Simulation summary

We ran r2SCAN on BaSrY4O8 (Pmc21) and found that its B/G is 1.88, its longitudinal wave speed cL is 6.16 km/s, its speed of sound (transverse waves) is 3.44 km/s, its Debye velocity is 3.83 km/s, its Debye temperature TD is 461 K and its minimum lattice thermal conductivity is 1.2 W/(m·K).

We ran r2SCAN on LaNbO4 (P2/c) and found that its B/G is 2.52, its longitudinal wave speed cL is 6.08 km/s, its speed of sound (transverse waves) is 3.09 km/s, its Debye velocity is 3.47 km/s, its Debye temperature TD is 430 K and its minimum lattice thermal conductivity is 1.2 W/(m·K).

We ran r2SCAN on cubic CoFeRh4S8 (F-43m) and found that its B/G is 2.19, its longitudinal wave speed cL is 5.59 km/s, its speed of sound (transverse waves) is 2.98 km/s, its Debye velocity is 3.33 km/s, its Debye temperature TD is 384 K and its minimum lattice thermal conductivity is 0.97 W/(m·K).

We ran r2SCAN on orthorhombic Pd3Pt2Zn3 (Immm) (remark: metallic, and in good metals electrons carry most of the heat) and found that its B/G is 3.85, its longitudinal wave speed cL is 4.30 km/s, its speed of sound (transverse waves) is 1.89 km/s, its Debye velocity is 2.13 km/s, its Debye temperature TD is 261 K and its minimum lattice thermal conductivity is 0.76 W/(m·K).

When MoCr8 (I4/mmm) is calculated with r2SCAN (remark: metallic, and in good metals electrons carry most of the heat), the B/G is 1.00, the longitudinal wave speed cL is 6.19 km/s, the speed of sound (transverse waves) is 4.05 km/s, the Debye velocity is 4.44 km/s, the Debye temperature TD is 559 K and the minimum lattice thermal conductivity is 1.4 W/(m·K).

We ran r2SCAN on tetragonal VWRhIr (I-4m2) (remark: metallic, and in good metals electrons carry most of the heat) and found that its B/G is 2.10, its longitudinal wave speed cL is 5.69 km/s, its speed of sound (transverse waves) is 3.07 km/s, its Debye velocity is 3.43 km/s, its Debye temperature TD is 422 K and its minimum lattice thermal conductivity is 1.1 W/(m·K).

We ran r2SCAN on hexagonal Pt2GaSi2 (P6_3/mmc) (remark: metallic, and in good metals electrons carry most of the heat) and found that its B/G is 3.18, its longitudinal wave speed cL is 4.72 km/s, its speed of sound (transverse waves) is 2.22 km/s, its Debye velocity is 2.50 km/s, its Debye temperature TD is 294 K and its minimum lattice thermal conductivity is 0.79 W/(m·K).

When cubic MnCo3C (Pm-3m) is calculated with r2SCAN (remark: metallic, and in good metals electrons carry most of the heat), the B/G is 2.33, the longitudinal wave speed cL is 6.59 km/s, the speed of sound (transverse waves) is 3.45 km/s, the Debye velocity is 3.85 km/s, the Debye temperature TD is 523 K and the minimum lattice thermal conductivity is 1.6 W/(m·K).